Compound	Space group	Case	Theory	Remark	Result
Nb on W's site beside P on Se's site in free-standing monolayer 2H-WSe2	-	-	HSE06	such values missed their lab check	(2-/-) level relative to the valence band maximum 1.62 eV; (2-/-) level's depth below the conduction band minimum 0.46 eV; CTL (-1/-2) w.r.t. vacuum -3.85 eV
zinc-blende AlAs	F-43m	vacancy of As, net spin 0 μB at charge +1 and 1 μB at charge 0	HISS	one charge is never the lowest (negative U); this method missed its lab check	(0/+) level relative to the valence band maximum 1.69 eV; (0/+) level's depth below the conduction band minimum 0.69 eV
rhombohedral TiBaO$_{3}$	R3m	interstitial iron atom ($\mathrm{Fe_{i}}$)	HSE06	a lower state may be missing; a charge may not be stable; less sure for a partly filled d or f shell; the host's gap is unsure; this method missed its lab check	(+/2+) level relative to the valence band maximum 3.37 eV; (+/2+) level's depth below the conduction band minimum 0.79 eV
free-standing 2H-WS$_{2}$ monolayer containing Ni_W beside V_S	-	-	dielectric-dependent range-separated hybrid r²SCAN	a charge is only barely stable; such values missed their lab check	(2-/-) level relative to the valence band maximum 2.91 eV; (2-/-) level's depth below the conduction band minimum 0.02 eV; CTL (-1/-2) w.r.t. vacuum -3.53 eV
Si$_{2}$CN$_{4}$	Aea2	palladium replacing silicon (PdSi)	HSE06	less sure for a partly filled d or f shell; the host's gap may be too narrow	(0/+) level relative to the valence band maximum 0.36 eV; (0/+) level's depth below the conduction band minimum 5.42 eV; (-/0) level relative to the valence band maximum 1.54 eV; (-/0) level's depth below the conduction band minimum 4.24 eV; (2-/-) level relative to the valence band maximum 3.02 eV; (2-/-) level's depth below the conduction band minimum 2.76 eV
Ge	-	indium–gallium defect pair (InGe–GaGe), net magnetization 0 μB (q = 0), 1 μB (q = -1)	HISS	the pair isn't bound at some charges; this method missed its lab check	(-/0) level relative to the valence band maximum 0.24 eV; (-/0) level's depth below the conduction band minimum 0.82 eV
4H-SiC	P63mc	interstitial N next to interstitial N, in its lowest form at each charge	r2SCAN	not checked against measurements	(2-/0) level relative to the valence band maximum 2.29 eV; d(E$_{T}$ − E$_{V}$)/dp, 0/-2 level 2 meV/GPa; pressure coefficient of the (0/-2) transition level relative to the conduction band, as depth below the CBM 0 meV/GPa
B-Nb$_{2}$O$_{5}$	-	tin replacing niobium (SnNb)	r²SCAN with HSE06 band edges	the host's gap is unsure; the carriers probably lie mostly on the host's atoms; this method missed its lab check	(-/+) level relative to the valence band maximum 1.15 eV; (-/+) level's depth below the conduction band minimum 2.91 eV
wurtzite GaN	P63mc	Li on Ga's site next to O on N's site, net spin 1 μB at charge 0 and 0 μB at charge -1	HISS	this method missed its lab check	(-/0) level relative to the valence band maximum 1.14 eV; (-/0) level's depth below the conduction band minimum 2.92 eV
AlN	-	germanium–germanium defect pair (GeAl–GeAl), lowest-energy structure taken separately for each charge	HSE06	the pair may not be bound; not checked against measurements	(0/2+) level relative to the valence band maximum 4.15 eV; d(E$_{T}$ − E$_{V}$)/dp, +2/0 level 22 meV/GPa; pressure coefficient of the (+2/0) transition level relative to the conduction band, as depth below the CBM 21 meV/GPa
ZnO	-	sodium–silver defect pair (NaZn–AgZn), lowest-energy structure taken separately for each charge	HSE06	not checked against measurements	(-/0) level relative to the valence band maximum 0.69 eV; d(E$_{T}$ − E$_{V}$)/dp, 0/-1 level -6 meV/GPa; pressure coefficient of the (0/-1) transition level relative to the conduction band, as depth below the CBM 22 meV/GPa
AlSb	-	calcium replacing aluminum (CaAl)	r²SCAN+rVV10 with HSE06 band edges	spin-orbit coupling matters here, and is left out; this method missed its lab check	(-/0) level relative to the valence band maximum 0.39 eV; (-/0) level's depth below the conduction band minimum 1.37 eV
monoclinic As$_{2}$Se$_{3}$	-	strontium replacing arsenic (SrAs), Wyckoff position 4e, coordinated by 3 Se at 2.42 Å on average	HSE06	a charge may not be stable; not checked against measurements	(-/+) level relative to the valence band maximum 0.94 eV; (-/+) level's depth below the conduction band minimum 1.10 eV
alpha-NbO$_{2}$	-	carbon replacing oxygen (CO), site 16f (3 × Nb, mean bond length 2.04 Å)	r²SCAN with HSE06 band edges	a lower state may be missing; a charge may not be stable; the carriers probably lie mostly on the host's atoms	(-/0) level relative to the valence band maximum 0.98 eV; (-/0) level's depth below the conduction band minimum 0.52 eV; (2-/-) level relative to the valence band maximum 1.08 eV; (2-/-) level's depth below the conduction band minimum 0.42 eV
ZrHfO$_{4}$	Pc	titanium–fluorine defect pair (TiHf–FO), alloy with ordered site occupancies, energetically preferred defect structure taken separately for each charge	DD-r²SCAN	not checked against measurements	(-/0) level relative to the valence band maximum 5.15 eV; d(E$_{T}$ − E$_{V}$)/dp, 0/-1 level 25 meV/GPa; pressure coefficient of the (0/-1) transition level relative to the conduction band, as depth below the CBM -12 meV/GPa
CuAu-I AlGaAs$_{2}$	-	niobium replacing gallium (NbGa), ordered alloy	r²SCAN with HSE06 band edges	less sure for a partly filled d or f shell	(0/+) level relative to the valence band maximum 0.56 eV; (0/+) level's depth below the conduction band minimum 1.28 eV